Simulation summary

ZnTlAlO4 (R3m) / SevenNet-l3i5+D3(BJ) (machine-learned potential) / lowest optical phonon at the zone centre (negative if imaginary): 75.87 cm⁻¹